Simulation summary

| Crystal | Symmetry | System | Functional | Remark | Result |
|---|---|---|---|---|---|
| LaZn2As2 (lanthanum zinc arsenide) | - | (10-11) film, roughly 10 angstroms thick, using the ordered phase's crystallographic axes, outermost zinc atoms replaced by gallium | HSEsol+SOC | - | density of states within about 0.2 eV of the Fermi level 0.178 states/eV per atom |
| intermetallic Co4PtNi | Pmm2 | - | GGA-PBEsol | - | density of states within about 0.2 eV of the Fermi level 1.065 states/eV per atom; spin polarisation near the Fermi level -65.71 %; shear modulus (Hill average) 110.5 GPa; Young's modulus (Hill average) 287.9 GPa; largest spin moment on one atom 1.756 μB; Poisson's ratio (Hill average) 0.302 |
| CaPb4S5 (calcium lead sulfide) | I4/m | neutral interstitial H atom (H_i), 40-site supercell, all Δμ = 0 relative to the elemental phases | HSE | doubtful: it includes the strain energy of another functional's geometry | defect formation energy 1.54 eV |
| Ga4In4Se7Te | Pm | In-site Pb (Pb_In) (site 1 of 4), 1/8 substitution | LDA | doubtful: it includes the strain energy of another functional's geometry | substitution energy 1.32 eV |
| Mg3MnO4 (magnesium manganese oxide) | I4/mmm | - | HSE | not the ground state | lattice constant a 4.271 Å; lattice constant c 8.553 Å; density 4.083 g/cm³; mean distance to the nearest neighbour 2.109 Å; shortest distance between two atoms 2.063 Å |
| intermetallic PtAgCu5Al | R3m | Ag-site Pb (Pb_Ag), 1/4 substitution | MACE-MPA-0 (machine-learned potential) | - | substitution energy 0.53 eV |
| Cu2GeSe2Te(100) surface | Imm2 | film 6.1 angstroms in thickness | r²SCAN | - | surface energy 0.37 J/m2 |
| Hf3C2 (hafnium carbide) | R-3m | (11-20) face, film 9.8 angstroms in thickness | r²SCAN+SOC | - | work function 3.26 eV |
| intermetallic Fe6PdNi5(010) surface | Cmmm | film 10.6 angstroms in thickness | GGA-PBEsol | - | surface energy 2.81 J/m2 |
| intermetallic CuIn | P63/mmc | In-site Sn (Sn_In), 1/12 substitution | N12 | doubtful: it includes the strain energy of another functional's geometry | substitution energy -0.14 eV |
| Ca2Ir2GaSi (calcium iridium gallium silicide) | P4mm | - | MACE-MPA-0 (machine-learned potential) | - | shear modulus (Hill average) 39.32 GPa; Young's modulus (Hill average) 100.3 GPa; elastic constant C11 152.1 GPa; elastic constant C12 57.03 GPa; elastic constant C13 45.80 GPa; elastic constant C33 92.11 GPa |
| LiYS2 (lithium yttrium sulfide) | I41/amd | (001) face, film 11.0 angstroms in thickness | r²SCAN | - | ionization energy 5.12 eV |